r2SCAN run on Ti₉Hf₆Rb₂C₁₂O₆ [P3̄1m], face: (1 1 -4) finished: Wulff-shape surface energy Σγ_hkl A_hkl/ΣA_hkl = 0.58 J/m2, relative area of the most exposed facet family in the Wulff construction = 69 %, equilibrium crystal shape (ECS) flatness = 5.15, Wulff shape elongation = 1, Wadell sphericity of the Wulff polyhedron = 0.57, formation energy E_f of 5 nm NPs = -1.540 eV per atom